{"compound": "TS of the addition reaction RuOF₄(g) + SiH₂Cl₂(g) → Ru(SiH₂ClO)ClF₄(g)", "system": "reaction path with spin multiplicity 1", "method": "ωB97X-D3(BJ)", "remark": "spin-contaminated", "r_Si–Cl (breaking bond) [Å]": 2.35, "Mayer bond order of the breaking Si–Cl bond": 0.62, "r(Ru–Cl) for the bond being formed [Å]": 2.43, "Mayer bond order of the forming Ru-Cl bond": 0.70, "r(Si–O) for the bond being formed [Å]": 1.93, "Mayer bond order of the forming Si-O bond": 0.52}